Computed values

transition-state theory on r2SCAN+rVV10 run on α-cristobalite SiO2(101) with 4.9 NH2 per nm², reaction N-H* + HfCl4 → N-HfCl3* + HCl, 1.63 nm² cell, gas at 10 Pa (remark: this method missed its lab check on sticking probabilities; the slab has a lower form; the surface is metastable, as it has a lower form) finished: log10 of the site-normalised net rate (s⁻¹) at 150 °C, parallel reactions not considered = -1.0, log10 of the site-normalised net rate (s⁻¹) at 250 °C, parallel reactions not considered = 1.5, log10 of the site-normalised net rate (s⁻¹) at 350 °C, parallel reactions not considered = 2.5, log10 of the site-normalised net rate (s⁻¹) at 450 °C, parallel reactions not considered = 2.0
rev-vdW-DF2 run on CO2 adsorbed on Rh(211) precovered with 15.0 O per nm², 1.07 nm² cell (remark: this method missed its lab check on clean surfaces; the surface itself rearranges; the search may have missed a lower arrangement of the layer) finished: binding energy to the surface (negative if bound) = -0.23 eV
CCSD(T)//PBE0-D3(BJ) run on gas-phase reaction SeI2 + H2O → SeI(OH) + HI (remark: not checked against measurements; the barrier from the reactants' complex may be much higher) finished: one-step enthalpic barrier at 298 K, measured from the isolated reactants = 133.4 kJ/mol
DFT-PBEsol run on WC-type TaN, Ru atom occupying a Ta lattice site (remark: not checked against measurements) finished: defect relaxation volume = -0.6 Å³, dE_f/dε for biaxial strain in the (001) plane, tension positive = -47 meV/%, rate of change of the formation energy with uniaxial-stress tensile strain along [100], lowest value over orientations = -40 meV/%, strain derivative of the defect formation energy for uniaxial stress along [100] (tensile strain positive), maximum over defect orientations = 31 meV/%
transition-state theory on HSE06-D3(BJ)//r2SCAN+rVV10 run on H-terminated Ge(001)-(2×1) under +1.5% in-plane strain, reaction H* + H* → H2(g) (recombinative desorption) at the two atoms of one dimer (Ge-H and Ge-H), in-plane supercell area 2.64 nm² (remark: r2SCAN+rVV10 missed its lab check on barriers) finished: log10 k (k in s⁻¹) at 300 °C = -4.4, log10 k (k in s⁻¹) at 400 °C = -1.7, log10 k (k in s⁻¹) at 500 °C = 0.3
optB88-vdW//rev-vdW-DF2 run on CH3C(CH)CH3* → CH3C(CH)CH2* + H* on Cu(111) (remark: the same calculation in rev-vdW-DF2 missed its lab check) finished: intrinsic activation energy of the surface step, from the adsorbed reactant = 1.17 eV
HSE06 (partly with r2SCAN force constants) + T-matrix and Boltzmann transport run on bromellite (BeO), As atom occupying an O lattice site, q = -1, without phonon-carrier scattering, orientational average (remark: the same calculation in r2SCAN missed its lab check on dopants that give free carriers; the defect's scattering is probably a little low; the change in the bonds probably reaches beyond the atoms calculated) finished: lattice contribution to the thermal conductivity at room temperature with 1 × 10¹⁷ defects per cm³ = 381 W/(m·K), κ_L at room temperature with 1 × 10¹⁸ defects/cm³ = 372 W/(m·K), phonon thermal conductivity at room temperature and a defect density of 1 × 10¹⁹ cm⁻³ = 309 W/(m·K), phononic thermal conductivity at room temperature with 1 × 10²⁰ defects per cubic centimeter = 140 W/(m·K), phonon thermal conductivity at room temperature and a defect density of 1 × 10²¹ cm⁻³ = 38.0 W/(m·K)
DFT-r2SCAN run on H at the Σ5 (310)[001] symmetric tilt grain boundary in fcc Ir, most stable site, one solute atom per 0.94 nm² finished: minimum H-Ir distance from the solute = 1.73 Å, net atomic charge of the H solute (Bader) = -0.06 e, Voronoi volume V_V of solute H = 10.6 Å³
DFT-HSE06 run on InAl7N8 (space group Cm), interstitial Ti, an ordered alloy (remark: a lower state may be missing; a further charge may be stable; this method missed its lab check) finished: maximum stable charge state, q_max = 4 e, minimum stable charge state = 0.00 e
transition-state theory on optB88-vdW//r2SCAN+rVV10 run on clean (110) facet of W, reaction MoCl5 → MoCl4* + Cl* at a full inhibitor layer of bis(dimethylamino)dimethylsilane (bound by SiMe2(NMe2)2 → SiC4H12N* + C2H6N*; 1.3 per nm²), less one molecule per cell,, supercell area 1.48 nm², p_gas = 10 Pa (remark: not checked against measurements; the product can fall back, so it assumes a further step that takes 1 s; with estimated vibrations) finished: log10 of the site-normalised net rate (s⁻¹) at 250 °C, parallel reactions not considered = -0.6, log10 of the site-normalised net rate (s⁻¹) at 400 °C, parallel reactions not considered = -0.3, log10 of the site-normalised net rate (s⁻¹) at 550 °C, parallel reactions not considered = 0.0
r2SCAN-D4//PBE0-D3(BJ) run on gas-phase reaction SiF2I2 → SiF2 + I2 (remark: the same calculation in ωB97M-V missed its lab check on main-group barriers; the program warned about an electronic state) finished: activation enthalpy at 298 K (one step) = 313.3 kJ/mol
r2SCAN on r2SCAN+rVV10 geometries run on slab model of the tetragonal HfO2 (101) surface (P42/nmc, free-standing, 6 cation layers), indexed on a 3.6 × 3.6 × 5.2 Å cell, bare, doped with 1 Al for Hf and 1 F for O per 45 Å² cell, dopants in the second cation layer (remark: the same calculation in r2SCAN+rVV10 missed its lab check; the doped film is only metastable; the doped film is only metastable with the dopants in the middle) finished: segregation energy relative to the film center (negative = favorable) = -0.366 eV per Al
scalar-relativistic LDA run on isolated C⁰–Cs⁰ atom pair, lowest-energy state found, with respect to the isolated atoms (remark: not checked against measurements) finished: potential energy of interaction with the atoms 1.6 Å apart = 2.740 eV, potential energy of interaction with the atoms 1.8 Å apart = -0.011 eV, potential energy of interaction with the atoms 2 Å apart = -1.192 eV, potential energy of interaction with the atoms 2.2 Å apart = -2.223 eV
transition-state theory on RPBE with r2SCAN+rVV10's prefactor run on single Cu adatom on Ru(0001) covered by one pseudomorphic Ag layer (remark: not checked against measurements; the added element's arrangement is assumed; only a scale, as the barrier is under 3 kT) finished: jump rate per path along the easiest diffusion direction at 25 °C = 5.9e+11 s⁻¹, jump rate per path along the easiest diffusion direction at 100 °C = 7.5e+11 s⁻¹, jump rate per path along the easiest diffusion direction at 250 °C = 9.7e+11 s⁻¹, jump rate per path along the easiest diffusion direction at 400 °C = 1.1e+12 s⁻¹
transition-state theory on ωB97M-V//r2SCAN+rVV10 run on amorphous Si3N4 with 4.3 NH2 and 4.3 NH per nm², reaction [C2H3O2]* + HfCp(OMe)3 → OMe* + [C2H3O2]Hf(C5H5)(OMe)2 (HfCp(OMe)3 = (cyclopentadienyl)trimethoxohafnium) at a full inhibitor layer of acetic acid (bound by AcOH + NH2* → C2H3O2* + NH3; 4.3 per nm²), 1.16 nm² cell, gas at 10 Pa (remark: not checked against measurements; a higher saddle may lie on the way; from a constrained structure, not a true saddle; its edge-sharing tetrahedra may be unusually reactive; one patch of a glass that a learned potential made; the slab has a lower form; with estimated vibrations) finished: log10 of the rate constant from the adsorbed state in s⁻¹ at 250 °C = 0.1
HSE06 on r2SCAN geometries run on non-crystalline In–Ga–Zn oxide with [In]:[Ga]:[Zn] = 10:1:1, In atom (with a share of the trapped electrons; neighbours O at 2.10, 2.11, 2.16 and 2.29 Å; nearest metal In at 3.20 Å; 2.28 Å from the defect) at an O vacancy (charge 0; the missing O was bonded to 3 In; nearest metals In at 1.8 Å, In at 2.3 Å, In at 2.3 Å, In at 3.1 Å and In at 3.6 Å) (remark: such values missed their lab check, which had only other elements; a learned potential made the glass; it may ionize in a larger cell) finished: C_Q (e²qQ/h) of ¹¹⁵In = -271 MHz, EFG tensor asymmetry = 0.20
B2GP-PLYP-D3(BJ)//ωB97X-D3(BJ) run on gas-phase dissociative electron attachment e⁻ + MgCl(OSiMe3) → Mg(OSiMe3)⁻ + Cl (remark: not checked against measurements) finished: thermodynamic threshold energy at 0 K = 3.38 eV
LAK on r2SCAN geometries run on non-crystalline In–Ga–Zn oxide with [In]:[Ga]:[Zn] = 2:2:1, Ga atom (bonded to 4 O; 2.73 Å from the defect) at interstitial H (charge +1; as a hydroxyl; nearest metals In at 2.6 Å, Ga at 2.6 Å, In at 2.7 Å, Ga at 2.7 Å and Ga at 3.0 Å) (remark: such values missed their lab check; a learned potential made the glass) finished: ⁷¹Ga quadrupolar coupling constant C_Q = -12.6 MHz
DFT-r2SCAN run on tetragonal ZrO2, Zn interstitial finished: net atomic charge of Zn from Bader analysis, defect charge state +2 = 1.25 e, net atomic charge of Zn from Bader analysis, defect charge state 0 = 0.48 e
HSE06-D3(BJ)//r2SCAN+rVV10 run on H-terminated Si(110) (one H per top-layer Si atom), reaction Si-H* + MoO2Cl2 → Si-(MoO2Cl2·H)*, in-plane cell area 1.25 nm² (remark: r2SCAN+rVV10 missed its lab check on barriers) finished: E_TS − E_IS, with the adsorbed state as initial state (IS) = 0.80 eV, energy of the transition state with respect to the separated reactants = 0.30 eV
transition-state theory on optB88-vdW//r2SCAN+rVV10 run on clean (110) facet of Mo, reaction Mo-[C3H7Si]* + MoO2Cl2 → Mo-MoOCl2(O[C3H7Si])* at a full inhibitor layer of trichloro(propyl)silane (bound by Si(nPr)Cl3 → SiC3H7* + 3 Cl*; 2.0 per nm²), supercell area 1.54 nm², p_gas = 10 Pa (remark: not checked against measurements; from a constrained structure, not a true saddle; the top may be a constrained point on the way into the layer; with estimated vibrations) finished: log10 of the rate constant from the adsorbed state in s⁻¹ at 400 °C = 10.7
LAK on r2SCAN geometries run on amorphous InGaZnO4 of low density (5.24 g/cm³), In atom (bonded to 5 O; 3.58 Å from the defect) at interstitial H (charge +1; as a hydroxyl; nearest metals Zn at 2.4 Å, Zn at 2.5 Å, In at 2.7 Å, Ga at 3.5 Å and In at 3.6 Å) (remark: such values missed their lab check, which had only other elements; a learned potential made the glass) finished: C_Q (e²qQ/h) of ¹¹⁵In = 321 MHz
optB88-vdW//r2SCAN+rVV10 run on clean (0001) facet of Co, reaction MoCp2H2 → C10H11Mo* + H* (by C-H scission; MoCp2H2 = bis(cyclopentadienyl)dihydridomolybdenum), in-plane cell area 0.84 nm² (remark: r2SCAN+rVV10 missed its lab check on barriers; a higher saddle may lie on the way; crowded by its periodic images; the adsorbed molecule has a nearly broken bond) finished: E_TS − E_IS, with the adsorbed state as initial state (IS) = 0.55 eV
DFT-PBEsol run on Al (space group #225), under equibiaxial tensile strain in the (110) plane, relaxed along the normal finished: true stress averaged over the two in-plane directions at ε_biax = 12% = 10.3 GPa